DFT results

According to DFT (LDA), orthorhombic ordered InP0.75Sb0.25 [Amm2, No. 38] has a shear modulus (VRH average) of 29.29 GPa, a Young's modulus (Voigt–Reuss–Hill average) of 75.95 GPa, a Voigt-Reuss-Hill Poisson ratio ν_VRH of 0.297, an empirical-model Hv of 4.422 GPa, a vL (polycrystal) of 4.422 km/s and a transverse wave speed cT in a polycrystalline solid of 2.377 km/s.

At the PET-OMat-S (machine-learned potential) level, orthorhombic NiSbSe [Pmn21, No. 31] shows a shear modulus (VRH average) of 36.57 GPa, a Young's modulus (Voigt–Reuss–Hill average) of 96.36 GPa, a Voigt-Reuss-Hill Poisson ratio ν_VRH of 0.317, a vL (polycrystal) of 4.347 km/s, a transverse wave speed cT in a polycrystalline solid of 2.248 km/s and a Debye temperature ΘD from the average sound velocity of 276.8 K.

At the DFT-PBEsol level, rhombohedral Li2NaSb [R3m, No. 160] shows a shear modulus (VRH average) of 14.00 GPa, a Young's modulus (Voigt–Reuss–Hill average) of 33.46 GPa, a C11 of 65.96 GPa, a C12 of 11.33 GPa and a C13 of 2.11 GPa.

At the PET-OMAD-S+D3(BJ) (machine-learned potential) level, monoclinic Cu2SbPS8 [C2, No. 5] shows a shear modulus (VRH average) of 8.98 GPa, a Young's modulus (Voigt–Reuss–Hill average) of 23.81 GPa, an ω_max(Γ) of the simulation cell of 584.7 cm-1 and a Voigt-Reuss-Hill Poisson ratio ν_VRH of 0.326.

Experimentally, GeO2 (amorphous, vitreous) has a shear modulus of 18.9 GPa (77 K) and a Young's modulus of 45 GPa (77 K). According to DFT-PBEsol, pyrite-type GeO2 has a shear modulus (VRH average) of 153.6 GPa, a Young's modulus (Voigt–Reuss–Hill average) of 384.2 GPa, a C11 of 458.0 GPa, a C12 of 156.5 GPa and a C44 of 155.5 GPa.

According to DFT-PBEsol, rhombohedral CaSiF6 [R-3, No. 148] has a shear modulus (VRH average) of 17.44 GPa, a Young's modulus (Voigt–Reuss–Hill average) of 33.14 GPa, a C11 of 31.50 GPa, a C12 of -15.30 GPa and a C13 of 8.30 GPa.

At the PET-MAD-S 1.6 (machine-learned potential) level, cubic ZnRb2F6 [Fm-3m, No. 225] shows a shear modulus (VRH average) of 9.12 GPa, a Young's modulus (Voigt–Reuss–Hill average) of 23.61 GPa, a C11 of 28.56 GPa, a C12 of 14.33 GPa, a C44 of 10.78 GPa and a Voigt-Reuss-Hill Poisson ratio ν_VRH of 0.294.

At the PET-OMAD-S (machine-learned potential) level, cubic PbRhHfLi [F-43m, No. 216] shows a shear modulus (VRH average) of 48.70 GPa, a Young's modulus (Voigt–Reuss–Hill average) of 129.4 GPa, a C11 of 163.9 GPa, a C12 of 106.1 GPa, a C44 of 69.03 GPa and a Voigt-Reuss-Hill Poisson ratio ν_VRH of 0.328.